Within PBEsol, Co3Ni3Ge2Si4 (Pm) is found to have a density of states within about 0.4 eV of the Fermi energy of 0.535 states/eV per atom.

TaNb2WCo8 (P3m1) was studied in HISS, where its density of states within about 0.4 eV of the Fermi energy equals 0.630 states/eV per atom.

Within HSE06, Ti8Fe3Ag (P4/mmm) is found to have a density of states within about 0.4 eV of the Fermi energy of 0.584 states/eV per atom.

Within r2SCAN, Zr6O3N (R-3) is found to have a density of states within about 0.4 eV of the Fermi energy of 0.376 states/eV per atom and an energy relative to the ordered R3 structure of 3.224 meV atom⁻¹.